hexagonal Ge₂Bi₂Te₅ (P3̄m1, No. 164) by r2SCAN+rVV10 → atomic volume 31.1 Å³ per atom